## Si(111)–CH3, one impact of a neutral 50 eV Ar atom, normal incidence, aim point 0.1 Å from the highest-lying Si, line–atom distances 0.96 Å (H, 2.3 Å above top) and 0.99 Å (H, 2.3 Å above top), 0 K slab
r2SCAN molecular dynamics results
remark: one trajectory, not a mean
peak recoil kinetic energy of any single H atom in the slab: 2.92 eV